crystal  symmetry  functional  average interband contribution to Im(ε) in the 800–2500 nm range
CeSmN2  R-3m  r²SCAN  10
tetragonal ScCo₄Ga₃  P4/mmm  r²SCAN  21
tetragonal Ca₂Cu₃ZnSi₄  P4̄m2  r²SCAN  21
tetragonal AcRhPO  P4/nmm  r²SCAN  4.4
Sc4SiSeS2  P2/m  r²SCAN  9.2
tetragonal TiNiP₂  P4/nmm  r²SCAN  42
monoclinic Pd₂PtAg₆  C2/m  r²SCAN  28
tetragonal Ca₂ScNi₃As₄  P4̄m2  r²SCAN  16
tetragonal BaRu₂Ge₂B  P4/mmm  r²SCAN  23
Ti3PdC  I4/mcm  r²SCAN  30
orthorhombic BaAuGe₂  Cmcm  r²SCAN  28
Zr4Ni3Al16  P4/mmm  r²SCAN  39
Ca2GeSi  Amm2  r²SCAN  7.1
hexagonal ZrNi₆Si₄  P6̄m2  r²SCAN  30
ScIrAl  P-62m  r²SCAN  40
Mg2RhCu2  R-3m  r²SCAN  29
hexagonal SrHgPb  P6₃mc  r²SCAN  21
orthorhombic ScHf₃  Pmmn  r²SCAN  32
trigonal Y₂Cu₆Zn  P3̄m1  r²SCAN  50
Hf8C4N  R-3m  r²SCAN  33
SrHfRh2  P4/mmm  r²SCAN  36
orthorhombic V₂Co₃B₂  Cmmm  r²SCAN  44
monoclinic Sr₂Pd₃Sb₂  C2/m  r²SCAN  17
Zr6NiBi2  P-62m  r²SCAN  32